First-principles data

| compound | space group | case | functional | remark | result |
|---|---|---|---|---|---|
| YSc4N5 | I4/m | (100) surface, 14.4 Å film | PBEsol | - | electron affinity 3.34 eV |
| monoclinic ordered In0.25Ga0.75Se0.75S0.25 | Pm, No. 6 | - | r²SCAN+D3(BJ) | - | hole mass (harmonic mean over directions) 0.322 m_e |
| ZnMoO4 | P2/c | (001) surface, 7.3 Å film | LDA | doubtful: it includes the strain energy of another functional's geometry | surface energy 1.48 J/m² |
| MgHgSe2 | Cm | (010) surface, 4.3 Å film | HSE06 | - | electron affinity 3.63 eV |
| AgTlGeF6 | P312 | - | SevenNet-0 (machine-learned potential) | - | elastic constant C44 6.75 GPa; Poisson's ratio (Hill average) 0.397 |
| trigonal La3Co2In4 | P3, No. 143 | - | HSE06 | - | density of states within about 0.4 eV of the Fermi level 0.543 states/eV per atom |
| orthorhombic HfV2Ta6C6 | Immm, No. 71 | - | PET-OMat-S (machine-learned potential) | - | bulk modulus 232 GPa |
| monoclinic Ca2Mg3Au2Ga | Cm, No. 8 | neutral Au monovacancy (V_Au) (next to 3 Ca, 1 Ga and 5 Mg), 48-atom supercell, elemental reference states | r²SCAN+SOC | doubtful: it includes the strain energy of another functional's geometry | formation energy 2.34 eV |
| CaBiO2Cl | P21/m | (010) surface, 4.1 Å film | SevenNet-l3i5+D3(BJ) (machine-learned potential) | - | surface energy 0.64 J/m² |
| tetragonal Mg2AuGaSe4 | I-42m, No. 121 | - | PET-OMat-S (machine-learned potential) | - | formation energy -0.78 eV per atom |
| monoclinic ordered Al2Te0.5S1.5Se | Cm, No. 8 | - | r²SCAN | - | formation energy -1.04 eV per atom |
| orthorhombic Ba2TaAs3 | Cmcm, No. 63 | (100) face, slab thickness = 19.2 Å | HISS | doubtful | density of states within about 0.2 eV of the Fermi level 0.243 states/eV per atom |
| tetragonal Ti4Fe | I4/m, No. 87 | - | EAM (force field) | - | elastic constant C44 80.74 GPa; Poisson's ratio (Hill average) 0.397; longitudinal speed of sound in a polycrystal 5.482 km/s; transverse speed of sound in a polycrystal 2.270 km/s; elastic Debye temperature 302.4 K |
| monoclinic HgZn2Te3 | Cc, No. 9 | (010) face, slab thickness = 19.8 Å | HSEsol | doubtful: it includes the strain energy of another functional's geometry | surface energy 0.26 J/m² |
| Cd2Zn2S3Te | Pm | neutral S vacancy (site 1 of 3), 32-atom cell | HSE06 | - | calculated widest gap near the Fermi level 2.212 eV; calculated gap between filled and empty levels 2.212 eV |
| monoclinic Hf2TaSe4Te2 | C2/m, No. 12 | - | r²SCAN+D3(BJ) | - | mean spacing of the layers 6.556 Å |